Calculated properties

Within r2SCAN with half a core hole, an O atom (neighbours Ga at 1.82 Å (which has 4 O), In at 2.03 Å (6 O), In at 2.16 Å (6 O)) in amorphous In-Ga oxide (In:Ga = 1:1) (defect-free, quenched sample 4, 1 eV broadening, energy scale calibrated to ZnO's measured peak) (remark: such values missed their lab check; a learned potential made the glass) is found to have an O K-edge absorption onset at a cross section of 0.25 Mb of 531.99 eV, an absorption-weighted mean photon energy ⟨E⟩ at the O K edge from 528 to 548 eV of 538.85 eV, a X-ray absorption peak energy Ep (O K edge, 1st of 4 peaks) of 533.8 eV, an absorption peak position E_peak at the O K edge (peak 2 of 4) of 537.2 eV, an O K-edge XANES peak position (peak 3 of 4) of 541.3 eV and an O K-edge NEXAFS peak position (4th of 4) of 546.0 eV.
An O atom (of a hydroxyl; neighbours Zn at 2.16 Å (which has 5 O), In at 2.20 Å (6 O), In at 2.26 Å (6 O); H at 0.977 Å; 0.98 Å from the defect) at interstitial H (charge +1; as a hydroxyl; nearest metals Zn at 2.5 Å, Zn at 2.5 Å, In at 2.6 Å, Zn at 2.7 Å and In at 2.7 Å) in amorphous 1:1:4 indium-gallium-zinc oxide (1 eV smearing, energy calibration from the experimental ZnO peak position) was studied in r2SCAN with half a core hole (remark: such values missed their lab check; a learned potential made the glass; includes a lasting rearrangement of the glass), where its O K-edge absorption onset at a cross section of 0.25 Mb equals 533.17 eV, its absorption-weighted mean photon energy ⟨E⟩ at the O K edge from 528 to 548 eV equals 539.91 eV, its X-ray absorption peak energy Ep (O K edge, 1st of 4 peaks) equals 535.7 eV, its absorption peak position E_peak at the O K edge (peak 2 of 4) equals 537.1 eV, its O K-edge XANES peak position (peak 3 of 4) equals 539.2 eV and its O K-edge NEXAFS peak position (4th of 4) equals 541.5 eV.
Within r2SCAN with half a core hole, an O atom (neighbours Ga at 1.86 Å (which has 4 O), Zn at 2.03 Å (4 O), Zn at 2.07 Å (4 O), In at 2.30 Å (4 O); 2.62 Å from the defect) at an O vacancy (charge 0; the missing O was bonded to 1 In, 1 Ga and 2 Zn; nearest metals Ga at 1.6 Å, In at 1.7 Å, Zn at 2.4 Å, Zn at 2.5 Å and Zn at 3.5 Å) in amorphous In-Ga-Zn oxide (In:Ga:Zn = 4:1:1) (1 eV broadening, energy scale calibrated to ZnO's measured peak) (remark: such values missed their lab check; a learned potential made the glass) is found to have an O K-edge absorption onset at a cross section of 0.25 Mb of 532.17 eV, an absorption-weighted mean photon energy ⟨E⟩ at the O K edge from 528 to 548 eV of 538.70 eV and an O K-edge XAS peak position (only peak) of 535.0 eV.
Within r2SCAN with a full core hole, an O atom (neighbours Ga at 1.84 Å (which has 4 O), Ga at 1.84 Å (4 O), Zn at 2.03 Å (4 O); 3.77 Å from the defect) at an O vacancy (charge 0; the missing O was bonded to 1 In and 2 Ga; nearest metals Ga at 1.9 Å, In at 2.2 Å, Ga at 3.0 Å, In at 3.0 Å and Zn at 3.5 Å) in amorphous InGaZnO4 (a-InGaZnO4) (1 eV smearing, energy calibration from the experimental ZnO peak position) (remark: such values missed their lab check; a learned potential made the glass; includes a lasting rearrangement of the glass) is found to have an O K-edge absorption onset at a cross section of 0.25 Mb of 532.75 eV, an absorption-weighted mean photon energy ⟨E⟩ at the O K edge from 528 to 548 eV of 538.70 eV, a X-ray absorption peak energy Ep (O K edge, 1st of 4 peaks) of 535.4 eV, an absorption peak position E_peak at the O K edge (peak 2 of 4) of 537.2 eV, an O K-edge XANES peak position (peak 3 of 4) of 540.8 eV and an O K-edge NEXAFS peak position (4th of 4) of 544.7 eV.
An O atom (neighbours Zn at 1.96 Å (which has 4 O), In at 2.18 Å (6 O), In at 2.19 Å (6 O), In at 2.20 Å (6 O)) in amorphous 5:1:3 indium-gallium-zinc oxide (no defects, quench #1, broadening = 1 eV, energy calibrated to expt. ZnO peak) was studied in r2SCAN with a full core hole (remark: such values missed their lab check; a learned potential made the glass), where its O K-edge absorption onset at a cross section of 0.25 Mb equals 531.65 eV, its absorption-weighted mean photon energy ⟨E⟩ at the O K edge from 528 to 548 eV equals 538.53 eV, its X-ray absorption peak energy Ep (O K edge, 1st of 4 peaks) equals 533.8 eV, its absorption peak position E_peak at the O K edge (peak 2 of 4) equals 535.6 eV, its O K-edge XANES peak position (peak 3 of 4) equals 537.2 eV and its O K-edge NEXAFS peak position (4th of 4) equals 541.4 eV.
Within r2SCAN with a full core hole, an O atom (neighbours Ga at 1.81 Å (which has 4 O), Ga at 1.85 Å (4 O), Zn at 2.13 Å (4 O), In at 2.35 Å (6 O); 3.1 Å from the defect) at an O vacancy (charge +2; the missing O was bonded to 1 In, 1 Ga and 2 Zn; nearest metals Zn at 2.3 Å, Zn at 2.3 Å, Ga at 2.9 Å, Ga at 3.2 Å and In at 3.7 Å) in amorphous 4:2:3 indium-gallium-zinc oxide (1 eV smearing, energy calibration from the experimental ZnO peak position) (remark: such values missed their lab check; a learned potential made the glass; includes a lasting rearrangement of the glass) is found to have an O K-edge absorption onset at a cross section of 0.25 Mb of 532.95 eV, an absorption-weighted mean photon energy ⟨E⟩ at the O K edge from 528 to 548 eV of 538.79 eV, a X-ray absorption peak energy Ep (O K edge, 1st of 2 peaks) of 535.0 eV and an absorption peak position E_peak at the O K edge (peak 2 of 2) of 541.6 eV.
An O atom (of a hydroxyl; neighbours Ga at 1.86 Å (which has 5 O), Ga at 1.95 Å (5 O); H at 0.970 Å; 0.97 Å from the defect) at interstitial H (charge +1; as a hydroxyl; nearest metals Ga at 2.3 Å, Ga at 2.3 Å, Ga at 2.8 Å, Ga at 2.8 Å and Ga at 3.2 Å) in amorphous Ga2O3 (a-Ga2O3) (1 eV smearing, energy calibration from the experimental ZnO peak position) was studied in LAK with a full core hole on r2SCAN geometries (remark: such values missed their lab check; a learned potential made the glass), where its O K-edge absorption onset at a cross section of 0.25 Mb equals 534.42 eV, its absorption-weighted mean photon energy ⟨E⟩ at the O K edge from 528 to 548 eV equals 539.68 eV, its X-ray absorption peak energy Ep (O K edge, 1st of 2 peaks) equals 536.0 eV and its absorption peak position E_peak at the O K edge (peak 2 of 2) equals 538.5 eV.
An O atom (neighbours Ga at 1.83 Å (which has 4 O), Ga at 1.87 Å (4 O), In at 2.27 Å (6 O); 2.13 Å from the defect) at an O vacancy (charge +2; the missing O was bonded to 1 In and 2 Ga; nearest metals Ga at 2.0 Å, Ga at 2.1 Å, In at 2.2 Å, Ga at 3.2 Å and In at 3.2 Å) in amorphous In-Ga oxide (In:Ga = 3:1) (1 eV broadening, energy scale calibrated to ZnO's measured peak) was studied in LAK with a full core hole on r2SCAN geometries (remark: such values missed their lab check; a learned potential made the glass), where its O K-edge absorption onset at a cross section of 0.25 Mb equals 532.01 eV, its absorption-weighted mean photon energy ⟨E⟩ at the O K edge from 528 to 548 eV equals 538.46 eV, its X-ray absorption peak energy Ep (O K edge, 1st of 2 peaks) equals 534.7 eV and its absorption peak position E_peak at the O K edge (peak 2 of 2) equals 539.8 eV.
An O atom (neighbours Zn at 1.97 Å (which has 4 O), In at 2.17 Å (6 O), In at 2.17 Å (6 O), In at 2.22 Å (5 O)) in amorphous In-Zn mixed oxide with a molar In-to-Zn ratio of 1:1 (no defects, quench #3, broadening = 1 eV, energy calibrated to expt. ZnO peak) was studied in r2SCAN with a full core hole (remark: such values missed their lab check; a learned potential made the glass), where its O K-edge absorption onset at a cross section of 0.25 Mb equals 531.77 eV, its absorption-weighted mean photon energy ⟨E⟩ at the O K edge from 528 to 548 eV equals 538.47 eV, its X-ray absorption peak energy Ep (O K edge, 1st of 2 peaks) equals 533.9 eV and its absorption peak position E_peak at the O K edge (peak 2 of 2) equals 539.0 eV.
An O atom (neighbours Zn at 1.90 Å (which has 4 O), In at 2.05 Å (5 O), In at 2.06 Å (6 O)) in amorphous 3:1:2 indium-gallium-zinc oxide (no defects, quench #1, broadening = 1 eV, energy calibrated to expt. ZnO peak) was studied in LAK with a full core hole on r2SCAN geometries (remark: such values missed their lab check; a learned potential made the glass), where its O K-edge absorption onset at a cross section of 0.25 Mb equals 531.60 eV, its absorption-weighted mean photon energy ⟨E⟩ at the O K edge from 528 to 548 eV equals 538.40 eV, its X-ray absorption peak energy Ep (O K edge, 1st of 4 peaks) equals 533.6 eV, its absorption peak position E_peak at the O K edge (peak 2 of 4) equals 537.3 eV, its O K-edge XANES peak position (peak 3 of 4) equals 539.4 eV and its O K-edge NEXAFS peak position (4th of 4) equals 544.5 eV.
An O atom (of a hydroxyl; neighbours Zn at 2.09 Å (which has 4 O), In at 2.32 Å (6 O), In at 2.39 Å (5 O); H at 0.968 Å; 0.97 Å from the defect) at interstitial H (charge +1; as a hydroxyl; nearest metals Zn at 2.6 Å, In at 2.7 Å, In at 2.7 Å, In at 2.9 Å and Zn at 2.9 Å) in amorphous In-Ga-Zn oxide (In:Ga:Zn = 5:1:6) (1 eV broadening, energy scale calibrated to ZnO's measured peak) was studied in r2SCAN with half a core hole (remark: such values missed their lab check; a learned potential made the glass), where its O K-edge absorption onset at a cross section of 0.25 Mb equals 533.09 eV, its absorption-weighted mean photon energy ⟨E⟩ at the O K edge from 528 to 548 eV equals 539.62 eV, its X-ray absorption peak energy Ep (O K edge, 1st of 3 peaks) equals 535.2 eV, its absorption peak position E_peak at the O K edge (peak 2 of 3) equals 538.4 eV and its O K-edge XANES peak position (peak 3 of 3) equals 540.8 eV.
Within r2SCAN with half a core hole, an O atom (neighbours Zn at 1.84 Å (which has 3 O), Zn at 1.95 Å (4 O), Zn at 2.16 Å (5 O), In at 2.21 Å (6 O)) in amorphous 1:1:2 indium-gallium-zinc oxide (no defects, quench #1, broadening = 1 eV, energy calibrated to expt. ZnO peak) (remark: such values missed their lab check; a learned potential made the glass) is found to have an O K-edge absorption onset at a cross section of 0.25 Mb of 531.88 eV, an absorption-weighted mean photon energy ⟨E⟩ at the O K edge from 528 to 548 eV of 538.99 eV, a X-ray absorption peak energy Ep (O K edge, 1st of 4 peaks) of 533.8 eV, an absorption peak position E_peak at the O K edge (peak 2 of 4) of 537.8 eV, an O K-edge XANES peak position (peak 3 of 4) of 539.8 eV and an O K-edge NEXAFS peak position (4th of 4) of 545.6 eV.
Within LAK with a full core hole on r2SCAN geometries, an O atom (neighbours Ga at 1.89 Å (which has 4 O), In at 2.07 Å (4 O), In at 2.30 Å (6 O); 2.07 Å from the defect) at an O vacancy (charge +2; the missing O was bonded to 4 In; nearest metals In at 2.1 Å, In at 2.2 Å, In at 2.6 Å, In at 2.9 Å and In at 3.5 Å) in amorphous 2:1:1 indium-gallium-zinc oxide (1 eV smearing, energy calibration from the experimental ZnO peak position) (remark: such values missed their lab check; a learned potential made the glass) is found to have an O K-edge absorption onset at a cross section of 0.25 Mb of 531.28 eV, an absorption-weighted mean photon energy ⟨E⟩ at the O K edge from 528 to 548 eV of 537.90 eV, a X-ray absorption peak energy Ep (O K edge, 1st of 3 peaks) of 533.3 eV, an absorption peak position E_peak at the O K edge (peak 2 of 3) of 536.7 eV and an O K-edge XANES peak position (peak 3 of 3) of 538.7 eV.
Within r2SCAN with a full core hole, an O atom (of a hydroxyl; neighbours Ga at 1.91 Å (which has 4 O), Ga at 1.95 Å (4 O); H at 0.993 Å; 0.99 Å from the defect) at interstitial H (charge +1; as a hydroxyl; nearest metals Ga at 2.4 Å, Ga at 2.5 Å, Ga at 2.5 Å, Ga at 2.7 Å and In at 3.2 Å) in amorphous 1:3:2 indium-gallium-zinc oxide (1 eV smearing, energy calibration from the experimental ZnO peak position) (remark: such values missed their lab check; a learned potential made the glass) is found to have an O K-edge absorption onset at a cross section of 0.25 Mb of 534.13 eV, an absorption-weighted mean photon energy ⟨E⟩ at the O K edge from 528 to 548 eV of 539.59 eV, a X-ray absorption peak energy Ep (O K edge, 1st of 2 peaks) of 536.1 eV and an absorption peak position E_peak at the O K edge (peak 2 of 2) of 539.1 eV.
An O atom (neighbours In at 2.10 Å (which has 5 O), In at 2.10 Å (5 O), In at 2.10 Å (5 O); 3.16 Å from the defect) at an O vacancy (charge +2; the missing O was bonded to 3 In; nearest metals In at 2.1 Å, In at 2.1 Å, In at 2.3 Å, In at 3.5 Å and In at 3.6 Å) in amorphous In2O3 (1 eV broadening, energy scale calibrated to ZnO's measured peak) was studied in r2SCAN with half a core hole (remark: such values missed their lab check; a learned potential made the glass; includes a lasting rearrangement of the glass), where its O K-edge absorption onset at a cross section of 0.25 Mb equals 531.20 eV, its absorption-weighted mean photon energy ⟨E⟩ at the O K edge from 528 to 548 eV equals 538.11 eV, its X-ray absorption peak energy Ep (O K edge, 1st of 2 peaks) equals 533.1 eV and its absorption peak position E_peak at the O K edge (peak 2 of 2) equals 538.1 eV.
Within r2SCAN with a full core hole, the mean spectrum of 8 random O atoms in amorphous 3:1:1 indium-gallium-zinc oxide (no defects, quench #1, broadening = 1 eV, energy calibrated to expt. ZnO peak) (remark: such values missed their lab check; a learned potential made the glass) is found to have an O K-edge absorption onset at a cross section of 0.25 Mb of 531.76 eV, an absorption-weighted mean photon energy ⟨E⟩ at the O K edge from 528 to 548 eV of 538.36 eV, a X-ray absorption peak energy Ep (O K edge, 1st of 2 peaks) of 534.2 eV and an absorption peak position E_peak at the O K edge (peak 2 of 2) of 546.2 eV.
An O atom (neighbours Ga at 1.87 Å (which has 4 O), Ga at 1.88 Å (4 O), Zn at 2.16 Å (5 O); 1.51 Å from the defect) at an O vacancy (charge +2; the missing O was bonded to 2 In, 1 Ga and 1 Zn; nearest metals Zn at 1.9 Å, Ga at 2.0 Å, In at 2.4 Å, In at 2.6 Å and Ga at 3.3 Å) in amorphous 2:1:2 indium-gallium-zinc oxide (1 eV smearing, energy calibration from the experimental ZnO peak position) was studied in LAK with a full core hole on r2SCAN geometries (remark: such values missed their lab check; a learned potential made the glass), where its O K-edge absorption onset at a cross section of 0.25 Mb equals 531.98 eV, its absorption-weighted mean photon energy ⟨E⟩ at the O K edge from 528 to 548 eV equals 538.36 eV, its X-ray absorption peak energy Ep (O K edge, 1st of 3 peaks) equals 534.5 eV, its absorption peak position E_peak at the O K edge (peak 2 of 3) equals 539.4 eV and its O K-edge XANES peak position (peak 3 of 3) equals 541.1 eV.
Within r2SCAN with a full core hole, an O atom (neighbours In at 2.06 Å (which has 5 O), In at 2.06 Å (5 O), In at 2.11 Å (5 O)) in amorphous 1:2:1 indium-gallium-zinc oxide (no defects, quench #1, broadening = 1 eV, energy calibrated to expt. ZnO peak) (remark: such values missed their lab check; a learned potential made the glass) is found to have an O K-edge absorption onset at a cross section of 0.25 Mb of 531.39 eV, an absorption-weighted mean photon energy ⟨E⟩ at the O K edge from 528 to 548 eV of 538.30 eV, a X-ray absorption peak energy Ep (O K edge, 1st of 4 peaks) of 532.6 eV, an absorption peak position E_peak at the O K edge (peak 2 of 4) of 534.9 eV, an O K-edge XANES peak position (peak 3 of 4) of 536.9 eV and an O K-edge NEXAFS peak position (4th of 4) of 541.1 eV.